Within harmonic transition-state theory on optB88-vdW//rev-vdW-DF2, the reaction CHNH2* → NH2* + CH* on Mo/Si-terminated tetragonal MoSi2(110) (remark: the same calculation in rev-vdW-DF2 missed its lab check on barriers) is found to have a log10 of the forward rate constant in s⁻¹ at 200 °C of 8.9, a log10 of the forward rate constant in s⁻¹ at 300 °C of 9.7, a log10 of the forward rate constant in s⁻¹ at 400 °C of 10.2 and a log10 of the reverse rate constant in s⁻¹ at 300 °C, per site at unit coverages of -3.5.
The reaction O-H* + MoO2Br2 → O-MoO2Br* + HBr at a full inhibitor layer of bis(dimethylamino)dimethylsilane (bound by SiMe2(NMe2)2 + H* → SiC4H12N* + C2H7N; 1.8 per nm²), less one molecule per cell, on amorphous Al2O3 with 7.2 OH per nm² (1.11 nm² cell, gas at 10 Pa) was studied in transition-state theory on optB88-vdW//r2SCAN+rVV10 (remark: not checked against measurements; one patch of a glass that a learned potential made; the slab has a lower form; with estimated vibrations), where its log10 of the site-normalized net reaction rate in s⁻¹ at 250 °C, with competing channels neglected equals 4.1, its log10 of the site-normalized net reaction rate in s⁻¹ at 400 °C, with competing channels neglected equals 3.9 and its log10 of the site-normalized net reaction rate in s⁻¹ at 550 °C, with competing channels neglected equals 3.3.
Within HSE06 on r2SCAN+rVV10 geometries, a free-standing (001) film of 6 cation layers cut from tetragonal (P42/nmc) ZrO2 (indexed on a 3.6 × 3.6 × 5.2 Å cell, bare) (remark: not checked against measurements; the k-mesh can miss a band edge) is found to have a two-surface average ionization energy (IE) of 8.33 eV, an electron affinity χ (two-surface average) of 3.32 eV and a calculated band gap (counting any surface states) of 5.0 eV.
interstitial H in amorphous In-Zn oxide (In:Zn = 1:3) (Fermi level at the conduction band minimum, against ½H2) was studied in r2SCAN (remark: a learned potential made the glass; not checked against measurements), where its standard deviation over samples of the formation energy at the most stable site, charge +1 equals 0.24 eV and its standard deviation of the per-sample minimum formation energy over sites for q = -1 (non-hydride configurations excluded at q = -1) equals 0.08 eV.
Within HSEsol, the Zn vacancy (VZn) in wurtzite ZnO (lowest-energy configuration for each charge state) (remark: not checked against measurements) is found to have a lowest eigenvalue of the elastic dipole tensor in charge state -1, with the Fermi level at the VBM (positive for lattice expansion) of 1.2 eV, a middle principal elastic dipole moment at charge -1, Fermi level at VBM (sign convention: positive expands the crystal) of 1.9 eV and a maximum principal elastic dipole, charge -1, EF − E_VBM = 0 (positive for expansion) of 2.0 eV.
Within HSE06 ΔSCF on r2SCAN geometries, a P dopant on a C site (PC) in 4H-SiC (4H polytype, charge +1, on the C site with 4 Si at 1.89 Å, atom: C with 4 Si at 1.86 to 1.90 Å, 3.2 Å from the defect) (remark: such values missed their lab check) is found to have a carbon 1s core-electron binding energy minus its value at the same site in the defect-free lattice of 0.46 eV and a C 1s BE shift referenced to the mean over C sites in the pristine host of 0.43 eV.
An ordered monolayer of the phosphonic acid C6H7O3P (R-PO(OH)2 → RPO3* + H2, R = phenyl) on bare W(110) surface (3.54 × 10¹⁴ molecules/cm², 1 per cell) was studied in BEEF-vdW on rev-vdW-DF2 geometries (remark: this kind of calculation missed its lab check; such changes were mostly too negative), where its Φ_coated − Φ_uncoated equals -1.69 eV.
Within DD-r2SCAN, an Au dopant on a Si site (AuSi) in alpha-quartz SiO₂ (space group P3₂21, no. 154) (total spin moment of 1 μB in the -2 charge state and 0 μB in the -3 charge state, with a metastable structure in the -2 charge state) (remark: an unsure charge correction; such values missed their lab check) is found to have a Franck–Condon shift dFC in charge state -2, from the geometry of charge state -3 of 1.53 eV and a Franck–Condon shift dFC in charge state -3, from the geometry of charge state -2 of 1.64 eV.
Within HSE06-D3(BJ)//r2SCAN+rVV10, the ligand transfer Cl* + Sn(acac)2 → acac* + SnCl(acac), which hands acac to a top Hf atom (originally bonded to 4 O and 3 Cl) on chlorinated m-HfO₂(1̄11) with 9.2 Cl/nm² (1.31 nm² supercell) (remark: r2SCAN+rVV10 missed its lab check on barriers; a far lower form of the product probably exists; a lower path may exist; includes the strain of a crowded layer; the saddle may be that of another motion) is found to have a reverse activation energy from the adsorbed products of 1.29 eV.
Within ωB97M-V without VV10//ωB97X-D3(BJ), gaseous MoPhF5 (name: pentafluoro(phenyl)molybdenum) is found to have a total dipole moment of 3.98 D.
Within r2SCAN+rVV10, the reaction MoO2Cl2 → MoO2Cl* + Cl* at a full inhibitor layer of 1,3-dimethylimidazol-2-ylidene (bound by IMe → C5H7N2* + ½ H2; 2.6 per nm²) on clean Mo(110) surface (surface cell area 1.54 nm²) (remark: an unconfirmed saddle; the inhibitors move aside, over an unknown barrier) is found to have a net Bader charge of the reacting Cl atom at the TS of -0.63 e.
An O atom (bonded to 1 In and 2 Ga; 3.78 Å from the defect) at interstitial H (charge +1; as a hydroxyl; nearest metals In at 2.6 Å, Ga at 2.6 Å, In at 2.8 Å, In at 3.1 Å and In at 3.1 Å) in amorphous InGaZnO_x (In/Ga/Zn molar ratio 3/2/1) was studied in r2SCAN (remark: such values missed their lab check; a learned potential made the glass; includes a lasting rearrangement of the glass; the sign means little, as η is near 1), where its NQCC C_Q for ¹⁷O equals -4.47 MHz and its ηQ equals 0.96.
Within optB88-vdW//rev-vdW-DF2, AlCl* and CH₃CH(CH₂)CH₃* formation from Al(CH₃CH(CH₂)CH₃)Cl* on the IrAl(110) surface terminated by aluminum and iridium (remark: the same calculation in rev-vdW-DF2 missed its lab check) is found to have an ETS − EIS, with the adsorbed reactant as initial state of 0.65 eV.
Within rev-vdW-DF2//r2SCAN+rVV10, the reaction Bi (adatom) + Ge (top layer) → Bi (top layer) + Ge (adatom) (an adatom's exchange into the top layer) on unpassivated, adsorbate-free Ge(001) surface, 2×1 (2.56 nm² supercell) (remark: not checked against measurements) is found to have an energy barrier of 0.64 eV and a reverse barrier of 0.63 eV.
An O atom (bonded to 4 In; 3.45 Å from the defect) at an O vacancy (charge 0; the missing O was bonded to 3 In and 1 Ga; nearest metals In at 2.1 Å, In at 2.1 Å, Ga at 2.2 Å, In at 2.4 Å and In at 2.6 Å) in amorphous InGaZnO_x (In/Ga/Zn molar ratio 3/1/1) was studied in LAK on r2SCAN geometries (remark: such values missed their lab check; a learned potential made the glass; it may ionize in a larger cell), where its NQCC C_Q for ¹⁷O equals -2.53 MHz.
the Si(GeH₃)(SiH₃)₂-H + HO₂⁻ reaction (Si-H oxidation in water, cluster model of SiGe) (reactants plus 3 explicit H2O, etchant conc. 1 M, multistep oxidative route) was studied in ωB97M-V/SMD//B3LYP-D4 (remark: this method missed its lab check; probably too high, as this functional overestimates saddles with a long O-O bond), where its G(TS2) − G(separated reactants) at 25 °C (TS2: H–O formation, Si–H and O–O cleavage) equals 94.2 kJ/mol.
a shorted capacitor of wurtzite Al0.67Sc0.33N (0001) between Al(111) electrodes (8 cation planes thick, ordered alloy with zigzag chains of the rarer cation, fcc Al strained to fit the film, abrupt single-domain model, with 1/3 F added for each outermost cation at its top interface, polarized toward the top interface) was studied in PBEsol with a finer k-mesh on r2SCAN+rVV10 geometries (remark: not checked against measurements; an electrode reconstructed; an electrode reconstructed in the reference capacitor; includes any change in the interface's reconstruction), where its energy change from the stoichiometric interface (relative to F2 at 0 K, uncorrected) equals -3.96 eV per F added.
F on O's site in amorphous In-Ga oxide (In:Ga = 1:5) (at an O site originally bonded to Ga at 1.84 Å, Ga at 1.87 Å, In at 2.09 Å, Fermi level at the conduction band minimum, against ½F2 and ½O2) was studied in HSE06 (relaxed in HSE06) (remark: a learned potential made the glass; not checked against measurements; one site in one model), where its E_form, charge state -1 equals 0.29 eV.
a single gas-phase pair of neutral F and Ba atoms (most stable electronic state found, E = 0 for the dissociated atoms) was studied in scalar-relativistic r2SCAN (remark: not checked against measurements), where its pair potential V(r) at r = 0.2 Å equals 8941.6 eV, its pair potential V(r) at r = 0.25 Å equals 5501.0 eV, its pair potential V(r) at r = 0.3 Å equals 3642.8 eV, its pair potential V(r) at r = 0.35 Å equals 2537.6 eV, its pair potential V(r) at r = 0.4 Å equals 1803.7 eV and its pair potential V(r) at r = 0.45 Å equals 1301.1 eV.
Within a collision-limit estimate on r2SCAN-D4//PBE0-D3(BJ), the gas-phase reaction MoCl5(hmds) → MoCl5 + hmds (hmds: bis(trimethylsilyl)amido) (remark: not checked against measurements) is found to have an upper bound on log10(k∞/s⁻¹) at 200 °C of 5.9, an upper bound on log10(k∞/s⁻¹) at 300 °C of 8.7 and an upper bound on log10(k∞/s⁻¹) at 400 °C of 10.6.
Within r2SCAN+rVV10, butanethiol adsorbed on clean Cu(110) surface (surface cell area 1.08 nm²) is found to have a change in the cell's dipole moment on adsorption (positive if its positive end points outward) of 0.60 e Å, a ΔΦ_ads of -1.04 eV, a ZPVE contribution to the adsorption energy of 0.00 eV and a harmonic ΔS of adsorption at 250 °C and 1 bar of -177 J/(mol K).
Within B3LYP-D4/C-PCM, the first transition state in the aqueous cleavage of the Si-N bond of Si(OH)3-N(SiH3)2 (a cluster model of silicon nitride) by NH2OH (by its O) (3 further explicit waters, etchant at 1 mol/L, associative path; at this point: Si-O forms) is found to have a Si–N(leaving group) distance of 1.732 Å, an imag. freq. (abs. value) of 87 cm^-1, an interatomic distance r(Si-O) for the developing bond of 2.316 Å and a bond angle between the attacking and departing groups of 79 degrees.
Within LAK on r2SCAN geometries, a Zn atom (bonded to 4 O; 2.73 Å from the defect) at interstitial H (charge +1; as a hydroxyl; nearest metals Ga at 2.4 Å, In at 2.6 Å, In at 2.6 Å, Zn at 2.7 Å and In at 2.8 Å) in amorphous In-Ga-Zn oxide (In:Ga:Zn = 3:1:2) (remark: such values missed their lab check; a learned potential made the glass) is found to have a ⁶⁷Zn quadrupole coupling C_Q (eQV_zz/h) of 21.3 MHz.
The (111) intrinsic stacking fault in Rh (space group Fm3̄m, no. 225) (εzz = −3% (z ∥ plane normal), enthalpy at the corresponding fixed σzz) was studied in r2SCAN (remark: rough), where its expansion normal to the fault plane equals -0.01 Å.